DFT results

Task: estimate the GGA-PBEsol result for ordered MoZr0.5Ti0.5O4 (space group C222).
Answer: atomic volume 12.7 Å^3/atom